Simulation summary

r2SCAN on HSE06 geometries gives Ga at a substitutional site neighboring Fe in an interstitial position in Si (silicon) (net charge +1, S = 2 spin state, roughly Cs-symmetric) a summed spin population Σρ(Fe) of 2.82 electrons, a summed spin population Σρ(Ga) of 0.09 electrons and a summed spin population Σρ(Si) of 1.09 electrons.
r2SCAN on HSE06 geometries predicts that Fe on Ga's site next to a vacancy of N in wurtzite GaN in P63mc (charge 0, spin 2, about Cs symmetry) has a summed spin population Σρ(Fe) of 3.59 electrons, a summed spin population Σρ(Ga) of 0.06 electrons and a summed spin population Σρ(N) of 0.35 electrons.